r2SCAN+rVV10 run on CaPS4 (space group P-1, #2) finished: minimum P–S interatomic distance = 1.99 Å, NN S–S separation = 2.09 Å, minimum Ca–S interatomic distance = 2.80 Å
HSE06 + spin-orbit coupling run on Ca6Ge2O (space group Fm-3m, #225), n-type carriers finished: peak thermoelectric power factor per relaxation time at 300 K = 5.3 ×10¹⁰ W/(m K² s), peak thermoelectric power factor per relaxation time at 600 K = 20 ×10¹⁰ W/(m K² s), peak thermoelectric power factor per relaxation time at 900 K = 43 ×10¹⁰ W/(m K² s)
DFT (r2SCAN) run on Hf2ZrC2 (space group R-3m, #166) finished: Hf-projected ⟨ωph⟩ = 138 cm^-1, Zr-projected ⟨ωph⟩ = 219 cm^-1, C-projected ⟨ωph⟩ = 550 cm^-1
hybrid DFT (HSE06) run on Ba4InNbO8 (space group Cmmm) finished: ε_inf = 3.99, refractive index n = 2.00, birefringence magnitude = 0.022, below-gap reflectance = 0.111, electronic polarizability volume = 27.6 Å³ per formula unit